Simulation summary

Within DFT-r2SCAN, orthorhombic Sr2YAlS5 in Cmc21 is found to have a spontaneous polarisation of 31.6 μC/cm², a switching barrier upper bound of 182 meV/atom, a polar well depth upper bound of 171 meV/atom, an ideal switching field upper bound of 97.1 MV/cm and a non-polar reference's energy above the crystal of 171 meV/atom.
MgZn4Se5 in P3m1 was studied in DFT-r2SCAN, where its spontaneous polarisation equals 56.8 μC/cm², its switching barrier upper bound equals 194 meV/atom, its polar well depth upper bound equals 139 meV/atom, its ideal switching field upper bound equals 62.3 MV/cm and its non-polar reference's energy above the crystal equals 139 meV/atom.
Within r2SCAN+rVV10, C13H11CdCl2NO5 in P21 is found to have a spontaneous polarisation of 1.8 μC/cm², a switching barrier upper bound of 2.6 meV/atom, a polar well depth upper bound of 2.6 meV/atom, an ideal switching field upper bound of 33.3 MV/cm and a non-polar reference's energy above the crystal of 2.6 meV/atom.
Within r2SCAN+rVV10, monoclinic C6H14O6 in P21 is found to have a spontaneous polarisation of 20.8 μC/cm², a switching barrier upper bound of 35.3 meV/atom, a polar well depth upper bound of 33.6 meV/atom, an ideal switching field upper bound of 111 MV/cm and a non-polar reference's energy above the crystal of 33.6 meV/atom.
Within DFT-r2SCAN, BaPtO3 in P63mc is found to have a spontaneous polarisation of 35.3 μC/cm², a switching barrier upper bound of 20.6 meV/atom, a polar well depth upper bound of 20.6 meV/atom, an ideal switching field upper bound of 9.2 MV/cm and a non-polar reference's energy above the crystal of 20.6 meV/atom.
Within DFT-r2SCAN, LiH2PO3 in Pna21 is found to have a spontaneous polarisation of 37.6 μC/cm², a switching barrier upper bound of 73.5 meV/atom, a polar well depth upper bound of 50.7 meV/atom, an ideal switching field upper bound of 118 MV/cm and a non-polar reference's energy above the crystal of 50.7 meV/atom.
Within DFT-r2SCAN, monoclinic MgHgS2 in Cm is found to have a spontaneous polarisation of 54.7 μC/cm², a switching barrier upper bound of 73.6 meV/atom, a polar well depth upper bound of 50.8 meV/atom, an ideal switching field upper bound of 27.6 MV/cm and a non-polar reference's energy above the crystal of 50.8 meV/atom.
Within DFT-r2SCAN, orthorhombic MoO3 in Pna21 is found to have a spontaneous polarisation of 5.7 μC/cm², a switching barrier upper bound of 0.3 meV/atom, a polar well depth upper bound of 0.3 meV/atom, an ideal switching field upper bound of 1.0 MV/cm and a non-polar reference's energy above the crystal of 0.3 meV/atom.
tetragonal WOBr4 in I4 was studied in r2SCAN+rVV10, where its spontaneous polarisation equals 20.1 μC/cm², its switching barrier upper bound equals 6.2 meV/atom, its polar well depth upper bound equals 6.2 meV/atom, its ideal switching field upper bound equals 3.0 MV/cm and its non-polar reference's energy above the crystal equals 6.2 meV/atom.
Sc2AlCrO6 in R3 was studied in r2SCAN+U, where its spontaneous polarisation equals 82.6 μC/cm², its switching barrier upper bound equals 79.0 meV/atom, its polar well depth upper bound equals 39.6 meV/atom, its ideal switching field upper bound equals 47.1 MV/cm and its non-polar reference's energy above the crystal equals 39.6 meV/atom.
Within DFT-r2SCAN, orthorhombic Sr2SmCu2GaO7 in Ima2 (remark: 4f levels left out) is found to have a spontaneous polarisation of 23.1 μC/cm², a switching barrier upper bound of 43.9 meV/atom, a polar well depth upper bound of 43.9 meV/atom, an ideal switching field upper bound of 36.3 MV/cm and a non-polar reference's energy above the crystal of 43.9 meV/atom.
Within DFT-r2SCAN, monoclinic V2O5 in Cc is found to have a spontaneous polarisation of 63.5 μC/cm², a switching barrier upper bound of 71.8 meV/atom, a polar well depth upper bound of 71.8 meV/atom, an ideal switching field upper bound of 24.5 MV/cm and a non-polar reference's energy above the crystal of 71.8 meV/atom.
Within r2SCAN+rVV10, Ba2InSbS5 in Cmc21 is found to have a spontaneous polarisation of 27.4 μC/cm², a switching barrier upper bound of 103 meV/atom, a polar well depth upper bound of 103 meV/atom, an ideal switching field upper bound of 51.1 MV/cm and a non-polar reference's energy above the crystal of 103 meV/atom.
Within DFT-r2SCAN, tetragonal Li2TaNbO6 in P4mm is found to have a spontaneous polarisation of 36.3 μC/cm², a switching barrier upper bound of 42.9 meV/atom, a polar well depth upper bound of 42.9 meV/atom, an ideal switching field upper bound of 26.2 MV/cm and a non-polar reference's energy above the crystal of 42.9 meV/atom.
Within DFT-r2SCAN, orthorhombic BaCuF4 in Cmc21 is found to have a spontaneous polarisation of 3.1 μC/cm², a switching barrier upper bound of 2.6 meV/atom, a polar well depth upper bound of 2.6 meV/atom, an ideal switching field upper bound of 15.1 MV/cm and a non-polar reference's energy above the crystal of 2.6 meV/atom.
Within DFT-r2SCAN, monoclinic YZrF7 in P21 is found to have a spontaneous polarisation of 0.0 μC/cm², a switching barrier upper bound of 0.3 meV/atom, a polar well depth upper bound of 0.3 meV/atom and a non-polar reference's energy above the crystal of 0.3 meV/atom.
Within DFT-r2SCAN, orthorhombic PbBi2Nb2O9 is found to have a spontaneous polarisation of 68.6 μC/cm², a switching barrier upper bound of 11.4 meV/atom, a polar well depth upper bound of 11.4 meV/atom, an ideal switching field upper bound of 2.9 MV/cm and a non-polar reference's energy above the crystal of 11.4 meV/atom.
rhombohedral InAlCr2O6 in R3 was studied in r2SCAN+U, where its spontaneous polarisation equals 92.1 μC/cm², its switching barrier upper bound equals 161 meV/atom, its ideal switching field upper bound equals 43.0 MV/cm and its non-polar reference's energy above the crystal equals 161 meV/atom.
Ca(BH4)2 in P42/m was studied in DFT-r2SCAN, where its spontaneous polarisation equals 0.0 μC/cm².
Within DFT-r2SCAN, orthorhombic Sr2MnZrS5 in Cmc21 is found to have a spontaneous polarisation of 29.8 μC/cm², a switching barrier upper bound of 41.0 meV/atom, a polar well depth upper bound of 41.0 meV/atom, an ideal switching field upper bound of 45.5 MV/cm and a non-polar reference's energy above the crystal of 41.0 meV/atom.
orthorhombic CaMg2MoN4 in Pmn21 was studied in DFT-r2SCAN, where its spontaneous polarisation equals 101 μC/cm², its switching barrier upper bound equals 125 meV/atom, its polar well depth upper bound equals 125 meV/atom, its ideal switching field upper bound equals 30.2 MV/cm and its non-polar reference's energy above the crystal equals 125 meV/atom.
Within r2SCAN+U, orthorhombic Zn(VO)2(PO4)2 in Fdd2 is found to have a spontaneous polarisation of 20.5 μC/cm² and a switching barrier upper bound of 8.7 meV/atom.
Sr3WN4 in Pmn21 was studied in DFT-r2SCAN, where its spontaneous polarisation equals 69.3 μC/cm², its switching barrier upper bound equals 234 meV/atom, its polar well depth upper bound equals 234 meV/atom, its ideal switching field upper bound equals 51.8 MV/cm and its non-polar reference's energy above the crystal equals 234 meV/atom.
orthorhombic GaO in Imm2 was studied in DFT-r2SCAN, where its spontaneous polarisation equals 77.4 μC/cm², its switching barrier upper bound equals 51.7 meV/atom, its polar well depth upper bound equals 36.7 meV/atom, its ideal switching field upper bound equals 29.1 MV/cm and its non-polar reference's energy above the crystal equals 36.7 meV/atom.